Hf4Ir3Cu in I4/mmm, tetragonal, Zr(Hf) center, x_Zr = 25% by DFT-r2SCAN → density of electronic states g(E) within roughly 0.4 eV on either side of the Fermi level 0.563 states/eV per atom
Co2AlSi2 in P-3m1, trigonal, Mo(Al) center, substitution level 1/6 by DFT-PBEsol → density of electronic states g(E) within roughly 0.4 eV on either side of the Fermi level 0.364 states/eV per atom
Ti6ZnBi in P-6m2 by HISS → density of electronic states g(E) within roughly 0.4 eV on either side of the Fermi level 0.638 states/eV per atom
IrSn2 in Fm-3m, cubic, Zn(Sn) center, substitution level 1/16 by SOGGA → density of electronic states g(E) within roughly 0.4 eV on either side of the Fermi level 0.469 states/eV per atom